compound, case, method, remark, ¹⁷O QCC (C_Q) [MHz]
a-InGaZnO₄ model prepared by cooling at 270 K/ps, "O atom (bonded to 1 In and 2 Ga; 3.75 Å from the defect) at interstitial H (charge -1; as a hydroxyl; nearest metals Zn at 2.5 Å, In at 2.7 Å, Ga at 2.9 Å, In at 3.0 Å and In at 3.0 Å)", HSE06 on r2SCAN geometries, "such values missed their lab check; a learned potential made the glass; it may ionize in a larger cell; metals trap two of the electrons, and in HSE06 such forms are almost never as stable as charge +1", 4.84